Calculated properties

Q: What does r²SCAN+rVV10 give for the reaction C=C + HBr → C(Br)-CH of one molecule with one C=C bond in hydrogenated amorphous carbon with 36 atomic percent hydrogen (simulated as C96H54) (at one 1.37 Å bond picked for a low product, with the attacked C bonded to 1 H and 2 C, and the double bond's other C to 3 C at angles of 108° and 127° to the bond, at the transition state) (remark: the glass is a bond-switching model; the highest of 2 saddles)?
A: The Bader charge of the attacked C is 0.02 e, the Bader charge of the double bond's other C is -0.16 e, the Bader charge of the molecule's Br is -0.52 e and the Bader charge of the transferred H is 0.20 e.